DFT results

monoclinic AlNbO₄ by HSE06 → HSE06 lattice thermal conductivity along the most conductive direction at 300 K 21.73 W/(m·K)
double perovskite Ca₂ScNbO₆ by HSE06 → HSE06 lattice thermal conductivity along the most conductive direction at 300 K 5.06 W/(m·K)
BeAl2SiN4 (I-42m) by HSE06 → HSE06 lattice thermal conductivity along the most conductive direction at 300 K 126.75 W/(m·K)
Al₄TiO₈ (#12) by HSE06 → HSE06 lattice thermal conductivity along the most conductive direction at 300 K 30.69 W/(m·K)
Nd₂O₂Se (#164) by HSE06 → HSE06 lattice thermal conductivity along the most conductive direction at 300 K 14.01 W/(m·K)